Simulation summary

formula & space group & system & method & result \\
\hline
zinc blende CdS & F-43m, cubic & +3% isotropic strain within the (001) plane & r2SCAN+D4 & E(ε) − E(0) 5.789 meV per atom; mean biaxial stress (tension positive) 1.198 GPa \\
CuAlTe2 & - & two-dimensional crystal, in-plane uniaxial ε = +3%, ⊥ shortest lattice translation & PBEsol & E(ε) − E(0) 6.280 meV per atom; σ2D (uniaxial, tensile positive) 1.630 N/m \\
Bi3Te2Se & P3m1, trigonal & uniaxial strain ε = -1.5% along [1-100] & LDA & E(ε) − E(0) 1.244 meV per atom; uniaxial normal stress (compression negative) -0.861 GPa \\
GaAl5N3P3 & Cm, monoclinic & -0.5% isotropic strain within the (001) plane & MACE-MPA-0 (machine-learned potential) & E(ε) − E(0) 0.353 meV per atom; mean biaxial stress (tension positive) -0.752 GPa \\
Li2SbNbO6 & R-3, rhombohedral & uniaxial strain ε = -0.75% along [0001] & MACE-MPA-0 (machine-learned potential) & E(ε) − E(0) 0.346 meV per atom; uniaxial normal stress (compression negative) -1.366 GPa \\
MoTe2 & - & two-dimensional crystal, +3% uniaxial strain along the shortest lattice vector & MACE-MPA-0 (machine-learned potential) & E(ε) − E(0) 4.907 meV per atom; σ2D (uniaxial, tensile positive) 1.373 N/m \\
ordered Sn0.5Si0.5O2 & I-4, tetragonal & -0.5% isotropic strain within the (110) plane & PBEsol & E(ε) − E(0) 0.230 meV per atom; mean biaxial stress (tension positive) -0.197 GPa \\
B6N3AsP2 & Cm, monoclinic & +3% isotropic strain within the (001) plane & MACE-MPA-0 (machine-learned potential) & E(ε) − E(0) 21.42 meV per atom; mean biaxial stress (tension positive) 12.13 GPa \\
PtPd2NiSi4 & Pm, monoclinic & +1.5% biaxial strain parallel to (001), zero out-of-plane strain & SevenNet-l3i5 (machine-learned potential) & E(ε) − E(0) 6.197 meV per atom; mean biaxial stress (tension positive) 4.396 GPa \\
Ni3Cu3Sn2 & Amm2, orthorhombic & +1.2% isotropic strain within the (100) plane & MACE-MPA-0 (machine-learned potential) & E(ε) − E(0) 2.369 meV per atom; mean biaxial stress (tension positive) 2.241 GPa \\
CsRbI8 & Pc & -1% biaxial strain in the (001) plane & PET-MAD-S 1.6 (machine-learned potential) & E(ε) − E(0) 0.389 meV per atom; mean biaxial stress (tension positive) -0.143 GPa \\
ordered CdS0.5Se0.25Te0.25 & Cm, monoclinic & -3% isotropic strain within the (001) plane & r2SCAN & E(ε) − E(0) 11.49 meV per atom; mean biaxial stress (tension positive) -2.062 GPa \\
Hf2TiIrSi4 & Pm, monoclinic & uniaxial ε_[010] = -2.25%, ε⊥ = 0 & PET-OMAD-S (machine-learned potential) & E(ε) − E(0) 5.206 meV per atom; uniaxial normal stress (compression negative) -5.061 GPa \\
InGaN2 & Cm & +3.6% shear strain between [100] and [010] & GFN1-xTB (tight binding) & E(ε) − E(0) 2.014 meV per atom; τ_shear 1.201 GPa \\
Sn & Ia-3 & -1% uniaxial strain along [001] & GFN1-xTB (tight binding) & E(ε) − E(0) 0.259 meV per atom; uniaxial normal stress (compression negative) -0.244 GPa \\
HfSnSi2O8 & I-4m2 & -1.5% uniaxial strain along [001], other dimensions held & MACE-MPA-0 (machine-learned potential) & E(ε) − E(0) 3.553 meV per atom; uniaxial normal stress (compression negative) -7.024 GPa \\